First-principles data

formula, space group, method, result
SrPd3In2, "P6/mmm, No. 191", r2SCAN, V_zz at the Sr nucleus 2.80 ×10²¹ V/m²; Sr-site field-gradient asymmetry parameter 0.00; Sr quadrupolar coupling constant C_Q (absolute value) 20.6 MHz; highest-frequency Sr NQR line 3.44 MHz; V_zz at the Pd nucleus -5.67 ×10²¹ V/m²; Pd-site field-gradient asymmetry parameter 0.36
La4ZnAl3, "R-3m, No. 166", r2SCAN, V_zz at the Zn nucleus 0.53 ×10²¹ V/m²; Zn-site field-gradient asymmetry parameter 0.00; Zn quadrupolar coupling constant C_Q (absolute value) 1.56 MHz; highest-frequency Zn NQR line 0.467 MHz
MgAu6In, "I4/mmm, No. 139", r2SCAN, V_zz at the Mg nucleus -0.97 ×10²¹ V/m²; Mg-site field-gradient asymmetry parameter 0.00; Mg quadrupolar coupling constant C_Q (absolute value) 4.66 MHz; highest-frequency Mg NQR line 1.40 MHz; V_zz at the In nucleus -1.22 ×10²¹ V/m²; In-site field-gradient asymmetry parameter 0.00
BaRuZn2Ge, "P4/mmm, No. 123", r2SCAN, V_zz at the Ge nucleus -26.7 ×10²¹ V/m²; Ge-site field-gradient asymmetry parameter 0.00; Ge quadrupolar coupling constant C_Q (absolute value) 127 MHz; highest-frequency Ge NQR line 21.1 MHz